First-principles data

Task: estimate the r²SCAN+SOC result for Ta4NbIr5(110) surface in P4/mmm, #123 (8.1 Å film) (remark: doubtful).
Answer: density of states N(E) averaged over approximately E_F ± 0.2 eV 0.875 states/eV per atom